Simulation summary

compound & symmetry & theory & cell volume per atom [Å3/atom] \\
\hline
Sr$_{2}$Cu$_{2}$ThS$_{5}$ & C2/m & r²SCAN & 22.5 \\
La$_{2}$Al$_{2}$O & Fd$\bar{3}$m & r²SCAN & 20.8 \\
LuHfN$_{2}$ & Fd$\bar{3}$m & r²SCAN & 12.3 \\
Sc2ZrO5 & C2/c & r²SCAN & 12.4 \\
RhIrSe$_{3}$ & Pna2$_{1}$ & r²SCAN & 18.4 \\
NaGdCuGe$_{24}$Si$_{32}$P$_{5}$ & P1 & r²SCAN & 21.0 \\
KTa$_{2}$MoSi$_{6}$N$_{12}$ & P$\bar{6}$2m & r²SCAN & 12.2 \\
ZnInF3 & Pm-3m & r²SCAN & 13.9 \\